Computed values

SrAg2Se2 (P-3m1) by DFT-PBEsol => elastic constant C13 39.47 GPa, elastic constant C33 86.27 GPa, elastic constant C44 10.12 GPa, Poisson's ratio (Hill average) 0.364, longitudinal speed of sound in a polycrystal 3.519 km/s, transverse speed of sound in a polycrystal 1.628 km/s
Pb2AlTaO6 (R-3) by DFT-HSE06 => elastic constant C13 111.9 GPa, elastic constant C33 349.6 GPa, elastic constant C44 90.79 GPa, Poisson's ratio (Hill average) 0.278, longitudinal speed of sound in a polycrystal 5.718 km/s, transverse speed of sound in a polycrystal 3.172 km/s
RuNi2Ag (R-3m) by DFT-PBEsol => elastic constant C13 120.1 GPa, elastic constant C33 340.6 GPa, elastic constant C44 66.87 GPa, Poisson's ratio (Hill average) 0.314, longitudinal speed of sound in a polycrystal 5.535 km/s, transverse speed of sound in a polycrystal 2.882 km/s
Ir3Zn (P4/mmm) by DFT-PBEsol => elastic constant C13 209.7 GPa, elastic constant C33 353.3 GPa, elastic constant C44 136.2 GPa, Poisson's ratio (Hill average) 0.288, longitudinal speed of sound in a polycrystal 4.950 km/s, transverse speed of sound in a polycrystal 2.703 km/s
Ag2InBSe4 (I-4) by DFT-PBEsol => elastic constant C13 57.47 GPa, elastic constant C33 79.10 GPa, elastic constant C44 15.34 GPa, Poisson's ratio (Hill average) 0.388, longitudinal speed of sound in a polycrystal 3.819 km/s, transverse speed of sound in a polycrystal 1.633 km/s
BaAu2In (R-3m) by DFT-HSE06 => elastic constant C13 27.96 GPa, elastic constant C33 58.31 GPa, elastic constant C44 13.79 GPa, Poisson's ratio (Hill average) 0.326, longitudinal speed of sound in a polycrystal 2.791 km/s, transverse speed of sound in a polycrystal 1.419 km/s
In4GaAl3P8 (P-4m2) by DFT-PBEsol => elastic constant C13 58.97 GPa, elastic constant C33 108.6 GPa, elastic constant C44 50.20 GPa, Poisson's ratio (Hill average) 0.283, Vickers hardness (empirical estimate) 5.825 GPa, longitudinal speed of sound in a polycrystal 5.708 km/s
WRh2Al (P4/mmm) by DFT-r2SCAN => elastic constant C13 186.9 GPa, elastic constant C33 388.3 GPa, elastic constant C44 177.8 GPa, Poisson's ratio (Hill average) 0.261, longitudinal speed of sound in a polycrystal 6.108 km/s, transverse speed of sound in a polycrystal 3.475 km/s